We ran linear response in LDA on rock-salt indium phosphide in Fm-3m, #225 and found that its largest Stoner factor is 0.38.

When Ta4WPd3Se in P4/nmm is calculated with linear response in LDA, the largest Stoner factor is 0.38.

We ran linear response in LDA on Ba2TlBi2 in Immm, #71 and found that its largest Stoner factor is 0.82.

When Zr2Co in I4/mcm, #140 is calculated with linear response in LDA, the largest Stoner factor is 0.69.